Compound & Space group & Method & Gap slope with pressure [meV/GPa] & Calculated gap slope with log volume [eV] & Calculated least direct gap slope with log volume [eV] & Hydrostatic bulk modulus [GPa] \\
\hline
orthorhombic CsB3O5 & P212121 & r2SCAN & 189 & -5.34 & -4.43 & 28.2 \\